At the RPBE level, platinum dialuminide [Fm-3m] (CaF2-type, uniaxial tensile stress along [100] superimposed on a fixed hydrostatic pressure of 4 GPa, other stresses relaxed, stress and strain measured from the pressurized state) (remark: past the first instability in r2SCAN) shows a true tensile stress at 55% strain of 36.7 GPa, a true tensile stress at 57.5% strain of 36.5 GPa, a true tensile stress at 60% strain of 36.1 GPa and a true tensile stress at 62.5% strain of 35.4 GPa.
According to harmonic transition-state theory on RPBE//rev-vdW-DF2, the elementary step Si3H8* → SiH3SiH2* + SiH3* on the Si-terminated tetragonal MoSi2(112) slab bearing 14.5 F per nm² (A = 1.24 nm²) (remark: the surface itself rearranges; the layer rearranges into a higher form than its reference, and a lower one may exist; an adsorbed state may be short-lived; the layer has a lower arrangement that the search missed; counts from the reactant's rearranged layer; may include a further rebuilding of the surface; no saddle, and the path may rise further) has a base-10 logarithm of the per-site reverse rate constant in s⁻¹ at 300 °C and unit coverages of 7.8.
At the G0W0@ωB97X-D3(BJ)//ωB97X-D3(BJ) level, gaseous SiF4(thf) (name: tetrafluoro(tetrahydrofuran)silicon) (remark: not checked against measurements) shows an ionisation energy of occupied level 17, counted from the highest, degenerate levels grouped of 20.1 eV, an ionisation energy of occupied level 18, counted from the highest, degenerate levels grouped of 20.4 eV, an ionisation energy of occupied level 19, counted from the highest, degenerate levels grouped of 20.9 eV, an ionisation energy of occupied level 20, counted from the highest, degenerate levels grouped of 24.6 eV, an ionisation energy of occupied level 21, counted from the highest, degenerate levels grouped of 25.6 eV and an ionisation energy of occupied level 22, counted from the highest, degenerate levels grouped of 32.9 eV.
According to DD-RSH-CAM, N_{i} in sphalerite (zinc monosulfide) (remark: a lower state may be missing; this method missed its lab check) has a most positive stable charge state of 1 e and a lower end of the stable charge-state range of -1 e.
At the DD-RSH-CAM level, F_{As} in zinc-blende gallium monoarsenide [F-43m] shows a d_min(F–Ga), q = -1 of 2.00 Å and a F dopant offset from the lattice site at q = -1 of 1.30 Å.
At the r2SCAN+rVV10 level, a cluster of 6 Ag atoms on W(110) precovered with 0.5 ML of O at threefold sites in a (2×1) pattern (before reaction with the surface) (remark: this method missed its lab check; a larger cell may hold a lower, longer shape; the flat form isn't level) shows an energy change on going from the flat-lying to the heaped or upright form of 0.00 eV.
According to r2SCAN-D4/SMD//B3LYP-D4, the aqueous cleavage of the Ge-O bond of GeH(GeH3)2-OH (a cluster model of germanium) by water (associative mechanism, in pure water, 3 extra water molecules treated explicitly) (remark: this method missed its lab check; the change with temperature is unreliable) has a log10 of the Eyring rate constant per bond (s⁻¹) in pure water at 80 °C of -2.0 and a log10 of the Eyring rate constant per bond (s⁻¹) in pure water at 160 °C of -0.7.
At the r2SCAN+rVV10 level, HCl/hydroxylated m-ZrO2(001), θ(HCl) = 7.5 nm⁻², bridging OH before adsorption 7.5 nm⁻² (cell area 1.07 nm²) (remark: a rebuilt layer, which a real surface needn't reach; from a provisional projection) shows an initial mean ICOHP of intact Zr–O backbonds, surface Zr later bonded to 1 added Cl of -4.32 eV and a mean ICOHP of the intact Zr–O back bonds after modification, for surface Zr bonded to 1 added Cl of -4.16 eV.
At the DD-r2SCAN level, a nearest-neighbor Hf_{Y}–Si_{Y} pair in cubic yttrium sesquioxide [Ia-3] (most favourable atomic arrangement for each defect charge) (remark: the pair may not be bound; not checked against measurements) shows a lowest principal value of the force dipole tensor at defect charge q = +2, Fermi level at the top of the valence band (positive when it dilates the crystal) of -22.3 eV, a median eigenvalue of P_ij for q = +2 and E_F = E_v (positive = lattice expansion) of -20.3 eV and a P_1 in the +2 charge state for E_F = E_v (elastic dipole principal values ordered P_1 ≥ P_2 ≥ P_3, positive for dilatation of the crystal) of -15.2 eV.
At the optB86b-vdW on r2SCAN geometries level, Ir_{i} diffusion in niobium subnitride [P-31m] (remark: not checked against measurements; a lower, disordered structure isn't counted) shows a barrier to migration parallel to the (001) plane of 0.62 eV, a migration barrier in all three dimensions of 1.89 eV and a solution energy at the highest saddle point, relative to bulk Ir of 6.44 eV.
At the r2SCAN level, interstitial Ti in amorphous SiO2 (net charge 0, mean of the cells) (remark: a learned potential made the glass; a saddle is unconfirmed) shows a Q_Bader(Ti) at the saddle point of the migration path of 1.38 e, a N↑ − N↓ at the saddle point of migration of 2 μB, a NN distance of Ti (migration transition state, TS) of 1.95 Å and a deformation energy of the glass at the diffusion transition state of 6.94 eV.
At the HSE06 ΔSCF on r2SCAN+rVV10 geometries level, an N atom (in C10H29N5Ta; bonded to 2 C and Ta, and to Si of the surface; N-C 1.48 to 1.49 Å, N-Ta 2.58 Å, N-surface Si 1.80 Å) of reacted Ta(NMe2)5 (split into C8H23N4Ta (on N and Si), H (on N) and C2H6N (on Si)) on bare β-Si3N4(0001) (coverage 0.67 per nm²) (remark: not checked against measurements; the surface is metastable, as it has a lower form; other products may be lower) shows a shift of the N 1s binding energy relative to N bonded to 2 C and Ta in gaseous Ta(NMe2)5, mean over 5 alike atoms of 2.01 eV.
According to PBEsol, wurtzite-type AlN with magnesium substituted on 8.33% and hafnium on 8.33% of the cation sites (film orientation (0001), biaxial strain +1%, one Al40Mg4Hf4N48 SQS, switching path: uniform, via layered hexagonal) (remark: the same calculation in r2SCAN+rVV10 missed its lab check; real films switch at far lower fields) has a forward-switching intrinsic E_c, from the steepest gradient of the energy–polarization path of 22.3 MV/cm and a theoretical intrinsic coercivity from the steepest slope of the polarization-reversal path, backward of 21.8 MV/cm.
According to HISS, a Ge vacancy defect near the (001) Ge/GeO2 interface (0.9 Å into the Ge from interface 1, at a site bonded to 2 Ge + 2 O, Fermi level at the VBM of Ge, against Ge) (remark: one site in one model; includes a wider rearrangement of the stack; the carrier is trapped on other atoms nearby; not converged with the cell's size; not checked against measurements) has a defect formation energy E_f for q = -1 of 3.05 eV.
According to ωB97M-V/SMD//B3LYP-D4, the aqueous-phase hydrolysis of the Si-O linkage by water in the Si(OSiH3)(OH)2-OSiH3 cluster representing SiO2 (associative mechanism, in pure water, 2 extra water molecules treated explicitly) (remark: this method missed its lab check; the change with temperature is unreliable) has a Gibbs free energy barrier at 80 °C (largest rise from the reactants or any preceding minimum) of 102.1 kJ mol⁻¹, a log10 of the Eyring rate constant per bond (s⁻¹) in pure water at 80 °C of -2.2, a Gibbs free energy barrier at 160 °C (largest rise from the reactants or any preceding minimum) of 119.2 kJ mol⁻¹ and a log10 of the Eyring rate constant per bond (s⁻¹) in pure water at 160 °C of -1.4.
At the HISS level, interstitial O near the interface of amorphous HfO2 on amorphous Al2O3 (4.4 Å into the amorphous HfO2 from interface 2, bonded to 1 Hf + 2 O at charge +2, bonded to 3 Hf at charge -2) (remark: one site in one model; not converged with the cell's size; the same calculation in HSE06 missed its lab check) shows an effective correlation energy U_eff at charge state 0 of 1.27 eV and an effective correlation energy U_eff at charge state -1 of -1.35 eV.
At the r2SCAN level, a Zn atom (bonded to 4 O; 3.28 Å from the defect) at an O vacancy with one H 2.3 Å away (charge -1; as H on metal; the missing O was bonded to 2 Ga and 1 Zn; the metals nearest to the vacant site are Ga at 1.6 Å, Ga at 1.8 Å, Zn at 2.5 Å, Zn at 2.9 Å and Zn at 3.3 Å) in amorphous Ga-Zn-O with Ga:Zn = 1:5 (remark: such values missed their lab check; a learned potential made the glass; metals trap two of the electrons, and in HSE06 such forms are almost never as stable as charge +1) shows a zinc-67 quadrupolar coupling C_Q of 23.6 MHz and an EFG tensor asymmetry of 0.07.
According to LAK on r2SCAN geometries, Sn-doped BP (F-43m, 6.7×10²⁰ cm⁻³, 1.56% of B sites substituted) (periodic dopants in charge state q = 0, undoped lattice parameters from r2SCAN, w/o SOC) (remark: not checked against measurements) has an E_F − E_C of 0.165 eV.
At the LDA level, polar Pca2₁ Hf0.5Zr0.5O2 containing Sr on 3.12% of cation sites together with compensating O-site vacancies on 1.56% of O sites ((001) thin film, in-plane biaxial strain +1%, one Zr16Hf15SrO63 quasirandom supercell, homogeneous ferroelectric switching with the path passing through the tetragonal polymorph) (remark: the same calculation in r2SCAN+rVV10 missed its lab check; real films switch at far lower fields) shows a forward-switching intrinsic E_c, from the steepest gradient of the energy–polarization path of 10.9 MV/cm and a theoretical intrinsic coercivity from the steepest slope of the polarization-reversal path, backward of 7.9 MV/cm.
At the r2SCAN+rVV10 level, the reaction N-AlH2(NEtMe2)* + NH3 → N-AlH(NH2)(NEtMe2)* + H2 (co-reactant's ligand exchange; following N-H* + AlH3(NEtMe2) → N-AlH2(NEtMe2)* + H2; the grafted Al is bonded to one N and two NH2 of the surface) on AlN(10-10) with NH2 and H coadsorbed on all surface Al and N sites, respectively (one per site) (simulation cell of area 0.93 nm²) (remark: not checked against measurements; a ligand had already left the adsorbed group, unlike in the equation; the reference surface relaxed to a lower form; the starting fragment isn't quite the equation's) shows an E(pre-reaction complex) − E(surface) − E(gas-phase reactant) of -0.42 eV, an overall reaction energy ΔE (isolated reactants → isolated products) of -0.70 eV, a reaction energy ΔE at the best site sampled, with reactants and products at infinite separation of -0.75 eV, a ΔE_rxn from separated reactants to products still adsorbed on the surface of -0.80 eV and an energy required to desorb the gaseous product of 0.09 eV.
At the HSE06 on r2SCAN geometries level, an H atom (neighbours Ga at 1.62 Å (which has 3 O), Ga at 1.79 Å (4 O); nearest O at 2.49 and 2.69 Å) at an O vacancy holding two H (charge 0; as two H on metals; the missing O was bonded to 3 Ga and 1 Zn; nearest metals Ga at 1.7 Å, Ga at 2.0 Å, Ga at 2.4 Å, Zn at 2.7 Å and Ga at 3.5 Å) in amorphous In-Ga-Zn oxide (In:Ga:Zn = 1:4:1) (remark: such values missed their lab check, which had only other elements; a learned potential made the glass) shows a ²H NMR quadrupolar coupling parameter C_Q of 0.090 MHz and an EFG tensor asymmetry of 0.20.
According to HISS, an O vacancy with added F near the interface of monoclinic HfO2(001) on amorphous SiO2 (2.0 Å into the amorphous SiO2 from interface 1) (remark: one site in one model; shallow levels aren't counted) has a stable charge q for E_F at the VBM of monoclinic HfO2 of 1 e and a lowest-formation-energy charge state for E_F at the conduction band edge of m-HfO2 of -1 e.
According to LAK on r2SCAN geometries, an O atom (bonded to 2 Ga and 1 Zn at 1.81 to 1.89 Å) in amorphous Ga-Zn-O with Ga:Zn = 1:1 (quenched structure 8, no defects) (remark: such values missed their lab check; a learned potential made the glass) has a C_Q(¹⁷O) of 5.04 MHz.
At the ωB97M-V/SMD//B3LYP-D4 level, aqueous Si-O scission with F⁻ as the etching species (SiF3-OSi(OH)3 cluster for SiO2) (no extra explicit waters, [etchant] = 1 mol/L, by an associative mechanism) (remark: this method missed its lab check; with so few waters the separated reactants lie too high, so the etchant seems too reactive) shows an electronic energy of the entrance-channel complex relative to the separated-reactant asymptote of -70.1 kJ mol⁻¹, a ΔE_elec of TS1 (Si-F formation) vs. separated reactants of -71.4 kJ mol⁻¹, an E_el(adduct intermediate) − E_el(separated reactants) of -148.4 kJ mol⁻¹ and an electronic energy ΔE of the product complex referenced to the free reactants of 5.7 kJ mol⁻¹.